Calculated properties

| Formula | Space group | Case | observed | Theory | Remark | Result |
|---|---|---|---|---|---|---|
| Ca1 F1 N1 Sr1 | Pmmn | - | - | DFT-HSE06 | - | volume 18.3 A^3/atom |
| Ge1 In1 K1 Pd2 | P4/nmm | - | - | r²SCAN+rVV10 | - | volume 21.7 A^3/atom |
| NiAs-type CuSn | - | - | - | DFT-r2SCAN | - | magnetization M 0.00 μB/atom |
| Ag1 La3 Sb2 Te2 | I212121 | - | - | r²SCAN+rVV10 | - | computed minimum direct energy gap 0.31 eV |
| Ca2 O5 Sc2 | Pnma | - | - | r²SCAN+rVV10 | - | G-modulus 58 GPa; Young modulus 149 GPa |
| Sr4In | P21/c | - | - | DFT-r2SCAN | - | formation energy from the elements -0.25 eV per atom |
| Hf3 N5 Rb1 Ti1 | P3m1 | - | - | DFT-r2SCAN | - | formation energy from the elements -1.59 eV per atom |
| rhombohedral tungsten(IV) sulfide | - | - | WS2 (hexagonal, P63/mmc): formation enthalpy -259.4 kJ/mol (298 K) | r²SCAN+D4 | - | formation energy from the elements -0.92 eV per atom |
| Cu3 Nd4 Sb8(111) slab | P-42m | - | - | DFT-r2SCAN | - | surface formation energy 0.79 J m⁻² |
| As1 Cs3 Ge1 Li2 P2(001) slab | P-1 | against: water | - | band alignment (HSE06, as a correction to r²SCAN+rVV10) | - | HER driving force of conduction-band electrons at pH 7 from HSE06 4.15 eV; VBM offset below the O₂/H₂O redox level at pH 7 (HSE06) -3.64 eV; lower of the HSE06 driving forces for hydrogen and oxygen evolution at pH 7 -3.64 eV |
| molybdic anhydride | C2 | - | MoO3 (orthorhombic, Pnma): cohesive energy 2136 kJ/mol (atomization energy at 0 K); MoO3 (rhombic, Pnma): density 4.7 g/cm³ | DFT-r2SCAN | - | D_calc 4.02 g cm⁻³; E_coh 5.54 eV per atom |
| Hf2 Re1 W3(20-25) slab | R-3m | - | - | DFT-r2SCAN | - | surface formation energy 3.39 J m⁻² |
| Ac3 La1 O9 | P-1 | - | - | DFT-HSE06 | - | computed band gap 4.94 eV |
| In2 Mn5 N5 | I4/mmm | - | - | DFT-r2SCAN | - | highest magnetic moment on any atom 3.39 Bohr magnetons; μ_0M_s 0.00 T; magnitude of the spin polarisation P at the Fermi energy 0.00 %; FM stabilisation energy against the most favourable competing order -94 meV per magnetic atom |
| Bi1 Ca16 F1 O31 Si7 | P1 | - | - | PBE0 | - | volume 14.1 A^3/atom |
| CuNiO2 | I41/amd | - | - | DFT-r2SCAN | - | magnetization M 0.00 μB/atom |
| Ba2 Ga1 S5 Sm1 | Ima2 | - | - | DFT-r2SCAN | - | D_calc 4.79 g cm⁻³; decomposition energy (negative if stable) 40 meV per atom |
| Au6 B1 Cu4 Pd6(111) slab | Im-3m | slab: large | - | DFT-r2SCAN | - | r2SCAN Ead(H2O) -0.44 eV; r2SCAN Ead(NH3) -1.13 eV; ΔEad(H2O) − ΔEad(NH3) from DFT with r²SCAN 0.69 eV |
| Al2 Au4 Co2 Si1 | I4/mmm | - | - | DFT-r2SCAN | - | bulk modulus 169 GPa |
| Li2Ni2Mo3O12 | Pnma | - | - | r²SCAN+U | - | volume 12.1 A^3/atom |
| MnAuAlO4 | P2/c | - | - | r²SCAN+U | the magnetic order is undecided | highest magnetic moment on any atom 2.69 Bohr magnetons; μ_0M_s 0.41 T; FM stabilisation energy against the most favourable competing order 0.0 meV per magnetic atom |
| potassium metagallate | I-42d | - | - | DFT-r2SCAN | - | bulk modulus 69 GPa |
| Ge3 Ir1 Ni1 | Pnma | - | - | DFT-r2SCAN | - | magnetization M 0.00 μB/atom |
| diniobium pentoxide | P64 | - | Nb2O5 (orthorhombic, Pbam): band gap 3.5 eV | DFT-HSE06 | - | computed minimum direct energy gap 4.04 eV |
| Hf7 N14 Sc6 Sr1(3-1-24) slab | R-3 | - | - | DFT-r2SCAN | - | surface formation energy 1.38 J m⁻² |
| Al1 N3 Sr3 | C2/m | - | - | r²SCAN+rVV10 | - | G-modulus 41 GPa; Young modulus 106 GPa |
| CaAl2C2 | P-3m1 | - | - | DFT-r2SCAN | - | D_calc 3.03 g cm⁻³; decomposition energy (negative if stable) -90 meV per atom; E_coh 5.26 eV per atom |
| Ni1 O3 Sr2 | P42/mmc | - | - | DFT-r2SCAN | - | formation energy from the elements -2.39 eV per atom |
| mercury(II) iodide nitrate | Pnma | - | - | r²SCAN+D4 | - | G-modulus 5 GPa; Young modulus 12 GPa |
| Ba2 Bi1 O6 Y1 | R-3 | - | - | DFT-HSE06 | - | computed band gap 3.99 eV |
| C2 Hf3 Hg2 N2 Zr2 | R-3m | - | - | DFT-PBEsol | - | magnetization M 0.00 μB/atom |
| Mg2 Sn5 Te8(10-10) slab | P-3m1 | - | - | DFT-PBEsol | - | surface formation energy 0.24 J m⁻² |